{"formula": "La3Ir3Ga2(010)", "sg": "Cmcm", "case": "11.8 Å slab", "xc": "DFT-PBEsol", "DOS within ~0.2 eV of EF [states/eV per atom]": 0.558}
{"formula": "Cs2PoCl2Br4", "sg": "I4/mmm", "xc": "DFT-PBEsol", "computed maximum bandgap in the neighbourhood of the Fermi energy [eV]": 2.573, "computed E_LUMO − E_HOMO [eV]": 2.573}
{"formula": "Pd5In", "sg": "R32", "case": "neutral In vacancy, 24-atom cell, Pd-rich", "xc": "rev-vdW-DF2", "remark": "doubtful: it includes the strain energy of another functional's geometry", "defect formation enthalpy ΔHf [eV]": 1.6}
{"formula": "WMo3Se8", "sg": "Imm2", "case": "neutral antisite W on the Mo sublattice (site 1 of 2), pure-element reservoirs, 24-atom supercell", "xc": "rVV10", "defect formation enthalpy ΔHf [eV]": 0.4}
{"formula": "Ga3NP2", "sg": "Imm2", "case": "As on the P site, 1/10 substitution", "xc": "DFT-HSE06", "computed maximum bandgap in the neighbourhood of the Fermi energy [eV]": 1.046, "computed E_LUMO − E_HOMO [eV]": 1.046}
{"formula": "Ga4P3As", "sg": "Pm", "case": "neutral vacant P site (site 2 of 6), pure-element reservoirs, 32-atom supercell", "xc": "r2SCAN+rVV10", "remark": "doubtful: it includes the strain energy of another functional's geometry", "defect formation enthalpy ΔHf [eV]": 3.5}
{"formula": "MgCuSb(10-10)", "sg": "P63mc", "case": "3.7 Å slab", "xc": "MS0", "DOS within ~0.2 eV of EF [states/eV per atom]": 0.236}
{"formula": "Nb3TiC2Ge2", "sg": "P3m1", "case": "neutral antisite Ti on the Nb sublattice (site 2 of 3), pure-element reservoirs, 32-atom supercell", "xc": "MACE-MPA-0 (machine-learned potential)", "defect formation enthalpy ΔHf [eV]": -0.8}
{"formula": "L11 PtCu", "case": "Sn on the Pt site, 1/16 substitution", "xc": "DFT-PBEsol", "substitution energy [eV]": 0.1}
{"formula": "SnSi5C6", "sg": "Pmm2", "case": "neutral antisite Si on the C sublattice (site 1 of 4), pure-element reservoirs, 48-atom supercell", "xc": "DFT-HSE06", "defect formation enthalpy ΔHf [eV]": 3.8}
{"formula": "K3LaF6", "sg": "C2/m", "xc": "DFT-r2SCAN", "enthalpy of formation [eV per atom]": -3.5}
{"formula": "Cs3Au2Br(101)", "sg": "P4/mmm", "case": "8.0 Å slab", "xc": "WC", "remark": "doubtful: it includes the strain energy of another functional's geometry", "E_surf [J m⁻²]": 0.3}